Within HSE06 on r2SCAN geometries, an O vacancy (charge +1; the missing O was bonded to 1 In and 2 Ga; nearest metals Ga at 1.8 Å, Ga at 2.0 Å, In at 2.5 Å, In at 3.2 Å and Ga at 3.7 Å) in amorphous InGaZnO4 quenched at 3 K/ps (remark: not checked against measurements; a learned potential made the glass; this form is never the stable one in HSE06) is found to have an rms width of the whole ESR spectrum from In, Ga and H hyperfine coupling of 45.3 mT, a standard deviation σ of the entire In, Ga and H hyperfine pattern in ESR after removing the nucleus with the largest contribution of 21.2 mT and a spin participation ratio (as a fraction of a cell of about 170 atoms) of 0.047.